DFT results

We ran optB88-vdW//rev-vdW-DF2 on the reaction Ni(Me-amd)2* → Ni(Me-amd)* + Me-amd* on Ni-terminated δ-Ni2Si(100) (axes b < a < c) precovered with 6.4 CH3 per nm² (1.57 nm² cell, Me-amd: N,N'-dimethylacetamidinate) (remark: the same calculation in rev-vdW-DF2 missed its lab check on clean surfaces' barriers; the barrier may be too high, as the path starts above the reactants' lowest state; the saddle has no imaginary mode on a rigid slab; the surface itself rearranges; the layer rearranges into a higher form than its reference, and a lower one may exist; DFT didn't follow the whole path; the saddle is mainly another motion than the bond's breaking) and found that its energy of the transition state relative to the gas-phase reactant is -1.29 eV. When wz-GaN with a cation-site In concentration of 25% (stress-free, one quasi-random Ga36In12N48 cell) is calculated with r2SCAN+rVV10 (remark: not checked against measurements), the longitudinal sound speed along c at open circuit is 7.40 km/s.